crystal, symmetry, theory, result
NiAl, C2/m, r²SCAN, worst-axis ρ_0λ 25.8 ×10⁻¹⁶ Ω m²
Nb2VCo3, P63/mmc, r²SCAN, worst-axis ρ_0λ 15.5 ×10⁻¹⁶ Ω m²; spin polarization of the current 5 %
Ca2Zn4Ga3Sn, P-4m2, r²SCAN, worst-axis ρ_0λ 18.6 ×10⁻¹⁶ Ω m²
K2Ag3F8, P4/mmm, r²SCAN, worst-axis ρ_0λ 125 ×10⁻¹⁶ Ω m²
Ba2SrAlO, P4/mmm, r2SCAN+rVV10, worst-axis ρ_0λ 53.4 ×10⁻¹⁶ Ω m²
Ca2Cu2Al, Immm, r²SCAN, worst-axis ρ_0λ 35.2 ×10⁻¹⁶ Ω m²
Ca3Zn9Si2, Immm, r²SCAN, worst-axis ρ_0λ 21.8 ×10⁻¹⁶ Ω m²
Y6Si2AsTe3, C2/m, r2SCAN+rVV10, worst-axis ρ_0λ 52.8 ×10⁻¹⁶ Ω m²
Sr2AgGa4Ge3, P-4m2, r²SCAN, worst-axis ρ_0λ 117 ×10⁻¹⁶ Ω m²
Ca2Pt3CuAs4, P-4m2, r²SCAN, worst-axis ρ_0λ 40.1 ×10⁻¹⁶ Ω m²
YbTcRhSi2, I-4m2, r²SCAN, worst-axis ρ_0λ 43.0 ×10⁻¹⁶ Ω m²
MnIr4Al5, P4/mmm, r²SCAN, worst-axis ρ_0λ 41.6 ×10⁻¹⁶ Ω m²
YCo2Ga3, Cmcm, r²SCAN, worst-axis ρ_0λ 24.4 ×10⁻¹⁶ Ω m²
Ba5Ag2AuO, Cmc21, r²SCAN, worst-axis ρ_0λ 70.2 ×10⁻¹⁶ Ω m²
Mg3MnAu4, P4/mmm, r²SCAN, worst-axis ρ_0λ 11.3 ×10⁻¹⁶ Ω m²; spin polarization of the current 13 %
La2RhZn2, C2/m, r²SCAN, worst-axis ρ_0λ 25.7 ×10⁻¹⁶ Ω m²